DFT results

At the ωB97M-V//PBE0-D3(BJ) level, the gas-phase reaction AlF → Al + F (remark: not checked against measurements) shows a reaction enthalpy at 298 K of 680.3 kJ/mol.

According to transition-state theory on r2SCAN+rVV10, the reaction Ge (adatom) + Ga (top layer) → Ge (top layer) + Ga (adatom) (an adatom's exchange into the top layer) on clean GaN(11-20) surface (cell cross-section 1.14 nm² parallel to the surface) (remark: not checked against measurements) has a log10 of the rate constant of crossing the barrier in s⁻¹ (700 °C) of 6.6, a log10 of the rate constant of crossing the barrier in s⁻¹ (900 °C) of 7.7 and a log10 of the rate constant of crossing the barrier in s⁻¹ (1100 °C) of 8.5.